Calculated properties

Ge migration along the CH2–Si⁴⁺–CH2 path (each CH2 replacing O) at the Si(110)/SiO2 interface (model D, around site 6, Si–O–Si angles of 127° and 123°)
functional: HSE06
formation energy referenced to the atom in crystalline Si: 4.91 eV
hop reaction energy (EFS − EIS): -0.838 eV
energy barrier for the hop: 0.344 eV

oxygen on a monolayer of Pt on Ir on Pt(111) at +1% strain
functional: PET-MAD (a learned potential)
adsorption energy E_ads of O at 1/4 monolayer: -2.15 eV
energy of adsorption of additional oxygen from 1/4 up to 1/2 monolayer coverage: -1.56 eV
energy of adsorption of additional oxygen from 1/2 up to 1 monolayer coverage: -0.559 eV
wavenumber of the perpendicular mode of adsorbed O at 1/4 ML: 446 cm-1

Pb hopping along Si⁰-Si¹⁺-O at a Si(110)/SiO2 interface, model C (entry 45: Si-Si 2.39 Å, Si-O-Si 141°) at +3.2% strain
functional: HSE06
formation energy referenced to the atom in crystalline Si: 2.61 eV
hop reaction energy (EFS − EIS): -1.47 eV

amorphous Ni0.50Si0.50 contact on Si (sample 3) with C in place of the Si atom at site 2 in the film (adjacent to 3 Ni and 2 Si)
functional: a tunnelling model on r²SCAN (VASP, relaxed)
log10 of the specific contact resistivity in Ω·cm²: -8.90

oxygen on Co(0001), after 3 L of O2 at 350 K
functional: r²SCAN (VASP)
differential adsorption energy of atomic oxygen at the coverage reached: -2.75 eV
mean ΔE_ads per adsorbed O atom: -2.78 eV

N migration along the NH–Si⁴⁺–O path (NH replacing O) at the Si(110)/SiO2 interface under -1.2% strain (model A, around site 19, Si–O–Si angles of 139° and 147°)
functional: PET-MAD (a learned potential)
hop reaction energy (EFS − EIS): 0.998 eV
energy barrier for the hop: 1.81 eV

substitutional Sb on Si site 1 (2 Ge and 2 Si neighbors) in layer 5 of the a-Ti0.50(Si,Ge)0.50/Si0.5Ge0.5 interface (sample 2)
functional: r²SCAN (our DFT code, unrelaxed, spin orbit: False)
ΔE_seg (bulk reference): -0.196 eV
change in electron Schottky barrier height: -0.642 eV

substitutional P on Si site 1 (2 Ge and 2 Si neighbors) in layer 3 of the a-Ti0.50(Si,Ge)0.50/Si0.5Ge0.5 interface (sample 1)
functional: PET-MAD (a learned potential, unrelaxed)
ΔE_seg (bulk reference): -0.173 eV

monolayer Re/Ag(111) surface with adsorbed oxygen
functional: PET-MAD (a learned potential)
adsorption energy E_ads of O at 1/4 monolayer: -6.14 eV
energy of adsorption of additional oxygen from 1/4 up to 1/2 monolayer coverage: -4.59 eV
energy of adsorption of additional oxygen from 1/2 up to 1 monolayer coverage: -3.87 eV
wavenumber of the perpendicular mode of adsorbed O at 1/4 ML: 359 cm-1

Sb hopping along Si⁰-Sn(for Si³⁺)-O at a Si(001)/SiO2 interface, model B (entry 5: Si-Si 2.34 Å, Si-O-Si 137°) at +0.4% strain
functional: PET-MAD (a learned potential)
formation energy referenced to the atom in crystalline Si: 1.79 eV
energy barrier for the hop: 2.24 eV

atomic oxygen on the Ir(111) surface following a 30 L O2 exposure at 300 K
functional: r²SCAN (VASP)
differential adsorption energy of atomic oxygen at the coverage reached: -1.37 eV
mean ΔE_ads per adsorbed O atom: -1.56 eV

oxygen adsorbed on a single atomic layer of titanium on vanadium (110) subjected to +4% strain
functional: PET-MAD (a learned potential)
adsorption energy E_ads of O at 1/4 monolayer: -6.83 eV
energy of adsorption of additional oxygen from 1/4 up to 1/2 monolayer coverage: -6.46 eV
energy of adsorption of additional oxygen from 1/2 up to 1 monolayer coverage: -5.76 eV
wavenumber of the perpendicular mode of adsorbed O at 1/4 ML: 514 cm-1

oxygen on a monolayer of Al on Ru on Os(0001)
functional: PET-MAD (a learned potential)
adsorption energy E_ads of O at 1/4 monolayer: -5.20 eV
energy of adsorption of additional oxygen from 1/4 up to 1/2 monolayer coverage: -5.25 eV
energy of adsorption of additional oxygen from 1/2 up to 1 monolayer coverage: -5.95 eV
wavenumber of the perpendicular mode of adsorbed O at 1/4 ML: 411 cm-1

amorphous Ti0.50Si0.50 contact on Si (sample 11) with As in place of the Si atom at site 7 in the film (adjacent to 5 Ti and 3 Si)
functional: HSE06 + SOC
ΔE_seg (bulk reference): -0.586 eV
change in electron Schottky barrier height: -0.00994 eV

insertion SiH(OH) + H3Si–SiH2Cl → H3Si–SiH(OH)–SiH2Cl
functional: OrbMol (a learned potential, on PBE0 structures)
energy of the insertion transition state relative to the free reactants: 24.47 kJ mol⁻¹
net energy change from reactants to products: -157.47 kJ mol⁻¹
S–T splitting of the inserting fragment: 178.46 kJ mol⁻¹

Si jump along O-Si⁴⁺-O around site 1 of the -3.0%-strained Si(001)/SiO2 interface model B (Si-O-Si bond angles of 123° and 150°)
functional: r²SCAN (VASP, relaxed)
formation energy referenced to the atom in crystalline Si: 4.43 eV
hop reaction energy (EFS − EIS): -0.842 eV